Q: What does r2SCAN molecular dynamics give for the recoil ejection of O from the surface of monoclinic HfO2(001), bare and reconstructed (O sitting 2.13 Å below the top atom, 4-fold coordinated to substrate Hf, one run after a 13.89 eV kick straight out along the normal, lateral cell area 1.06 nm², 0 K)?
A: The rise of the O (at 39.92 fs) is 3.53 Å, the rise of the O (at 50.64 fs) is 4.03 Å, the rise of the O (at 63.73 fs) is 4.52 Å and the rise of the O (at 79.03 fs) is 5.01 Å.

Task: estimate the PBEsol on HSE06 geometries result for an O vacancy (V_O) in indium gallium zinc oxide (P2/m) (Ga and Zn ordered in rows, charge +1, spin 1/2, on the O site with 3 In and 1 Zn at a mean 2.12 Å, about Cs symmetry, nucleus: Ga with 5 O at 1.86 to 2.13 Å, 3.59 Å from the atom with the most spin, mean of 2 alike) (remark: this charge is never the stable one).
Answer: quadrupole coupling eQVzz/h of ⁶⁹Ga 13.3 MHz and net spin on the atom (in its Voronoi cell) 0.006 electrons

Task: estimate the r2SCAN result for Sn replacing La (Sn_La) in hexagonal lanthanum sesquioxide (total magnetic moment 0 μB for q = +1 and 1 μB for q = 0, metastable configuration at q = +1) (remark: one charge is never the lowest (negative U); such values missed their lab check).
Answer: emission width at 0 K (electron capture at charge +1) 0.50 eV

Q: What does ωB97M-V//ωB97X-D3(BJ) (ωB97X-V for some structures) give for the post-reactive complex in the gas-phase reaction of Mo(CH3O)2F4 with CH3OH to give Mo(CH3O)3F3 and HF (singlet state) (remark: not checked against measurements)?
A: The enthalpy at 298 K relative to the separated reactants is -38.1 kJ/mol.

Q: What does HSE06 give for Sn_Ga point defect close to the interface of amorphous HfO2 on amorphous InGa3Zn2O8 (z = 0.4 Å into a-InGa3Zn2O8 (z = 0 at interface 2), bonding neighbors: 4 O) (remark: one site in one model; not converged with the cell's size; this method missed its lab check)?
A: The effective correlation energy U (charge 0) is -0.48 eV.

Q: What does r2SCAN-D4/SMD//B3LYP-D4 give for the wet-etch step in which aqueous HF2⁻ breaks the Ge-O bond of the GeO2 cluster model Ge(OGeH3)(OH)2-OGeH3 (3 additional explicit H₂O, etchant at 1 mol L⁻¹, associative reaction path) (remark: this method missed its lab check)?
A: The Gibbs energy barrier at 25 °C (largest rise from the reactants or any minimum reached first) is 25.4 kJ/mol and the log10 of the Eyring rate per bond in s⁻¹ (25 °C, 1 mol/L of etchant) is 8.3.

Task: estimate the PW6B95-D3(BJ)//ωB97X-D3(BJ) result for the reactant complex of the gas-phase abstraction Pt(CH3)2(cod) + Br → Pt(cyclo[CH2CH2CHCHCH2CHCHCH])(CH3)2 + HBr (doublet; cod: 1,5-cyclooctadiene) (remark: not checked against measurements).
Answer: enthalpy at 298 K relative to the separated reactants -104.4 kJ/mol

Task: estimate the HSE06 result for C on N's site next to Ga on Al's site in wurtzite AlN (P63mc) (charge 0, spin 1/2, about C1 symmetry, nucleus: N with 4 Al at 1.89 to 1.92 Å, 3.01 Å from the atom with the most spin).
Answer: principal ¹⁴N hyperfine value (smallest in size) 3.68 MHz, principal ¹⁴N hyperfine value (middle in size) 3.75 MHz, principal ¹⁴N hyperfine value (largest in size) 13.3 MHz and core-polarization part of the isotropic ¹⁴N hyperfine coupling -3.02 MHz